Simulation summary

According to HSE06 on r2SCAN geometries, the C primary knock-on atom (PKA) in cubic carbon (C) (#227) (E_PKA = 61.6 eV, single run, coordination 4 C, 184-atom box, 0 K, recoil angle ≈3° to [110] and 37° to a PKA-to-neighbor bond vector, impact parameter b = 0.1 Å for C 2.5 Å ahead) (remark: not checked against measurements; run without spin, though a magnetic state lies lower) has a stored defect energy after relaxation of 26.58 eV.